Calculated properties

crystal; symmetry; case; expt.; theory; theoretical band-gap energy [eV]
K3RbGe2As4; Cm; -; -; evGW0@r²SCAN; 2.04
Ba2CuO2F; R-3m; +1% biaxial strain in the (0001) plane; -; RS-DDH; 4.79
SrCd2SnSi; I4mm; -; -; HSE06 hybrid DFT; 0.00
In3PAsSb; Imm2; -; -; HSE06 hybrid DFT; 0.41
Sn3Si5GeC3; Cm; -3% biaxial strain in the (001) plane; -; HISS+SOC; 0.43
BaGaAlSe4; P4/nbm; -0.75% biaxial strain in the (001) plane; -; HSE06 hybrid DFT; 2.82
MgCd3S4; R3m; -; -; r2SCAN meta-GGA; 1.89
ordered Ge0.75Si0.25O2; R-3; on the lattice of Sn3SiO8; -; GGA-PBEsol; 0.00
Pb2O3; P2_1/c; +2% uniaxial strain along [100]; -; DD-RSH-CAM; 2.36
InGaAl2P4; Amm2; -0.5% biaxial strain in the (001) plane; -; EV93; 1.76
TiSi3C4; P-4m2; -; -; HSE06 hybrid DFT; 1.90
rhombohedral BaTiO3; R3m; at 16 GPa; BaTiO3 (P4mm): band gap 3.2 eV (undoped); vdW-DF-cx; 1.91
CuAu-ordered AgInSe2; -; -; AgInSe2 (chalcopyrite, I-42d): band gap 1.24 eV (direct); B1WC; 0.68
iridarsenite (IrAs2); P21/c; -; optical gap 1.0 eV (298 K, approximate); evGW0@r²SCAN; 1.26
Hf2Nb2Al3; P6/mmm; -; -; mBEEF; 0.00
Co2HfSi2; I4/mmm; +2% biaxial strain in the (110) plane; -; LAK; 0.00